Simulation summary

cubic KSnI3, under 2 GPa
functional: PET-MAD-S 1.6 (machine-learned potential)
lowest zone-center optical phonon frequency (negative if imaginary): -31.18 cm-1

NbFe6Si6 [P6/mmm]
functional: vdW-DF-cx
theoretical band-gap energy: 0.00 eV

Mo3WS8, sheet, +0.8% biaxial strain in its plane
functional: GFN1-xTB (tight binding)
strain-induced change in total energy: 1.409 meV per atom
mean in-plane stress (σxx + σyy)/2 (negative in compression): 0.899 N/m

Ba4Ti2PtO10 [Cmce], +2% uniaxial strain along [010]
functional: GGA-PBEsol
remark: doubtful
me*: 1.55 m_0

AuSn [R-3m, #166]
functional: GGA-PBE
electronic DOS in a window of about ±0.2 eV centered on the Fermi energy: 0.444 states/eV per atom
mean Fermi velocity ⟨vF⟩: 12.96 10⁵ m/s
relative energy vs. the P63/mmc polymorph: 59.82 meV per atom

Cd2SSe [P4/mmm]
functional: r²SCAN
remark: doubtful: the gap is so narrow that the bands may be crossed or inverted
theoretical minimum direct band gap: 1.077 eV

ScAlGaN3 [P3m1, #156]
functional: GW (G₀W₀@PBE)
theoretical minimum direct band gap: 3.347 eV

BaFe2TiO6 [R3, #146]
functional: GGA-PBEsol
remark: doubtful
hole effective mass (harmonic mean over directions): 1.879 m_0